Simulation summary

At the LAK on r2SCAN geometries level, an O atom (bonded to 2 In and 2 Ga; 3.20 Å from the defect) at interstitial H (charge -1; as H on metal; nearest metals In at 1.8 Å, In at 2.8 Å, Zn at 3.1 Å, Ga at 3.1 Å and Zn at 3.3 Å) in a-InGaZnO4 (cooling rate 270 K/ps) (remark: such values missed their lab check; a learned potential made the glass; usually not the lowest form at this charge) shows a C_Q(¹⁷O) of 3.00 MHz.